We ran SCAN on a neutral Te antisite on the Hf site (TeHf) (11-fold site) in Hf$_6$PtTe$_2$ (P31m, trigonal) (cell size N$_{atoms}$ = 27) and found that its DOS near E$_F$ (about ±0.4 eV) is 0.598 states/eV per atom. When a (11$\bar{2}$0)-cut slab of Pt$_2$Al$_3$ (around 8 Å in thickness) is calculated with DFT-PBEsol, the DOS near E$_F$ (about ±0.2 eV) is 0.276 states/eV per atom.